First-principles data

1. HfZrSn2S8 (No. 8): optB88-vdW (remark: doubtful: it includes the strain energy of another functional's geometry) enthalpy of mixing ΔH_mix from the P3m1 end members ZrSnS4 and HfSnS4 0.495 meV atom⁻¹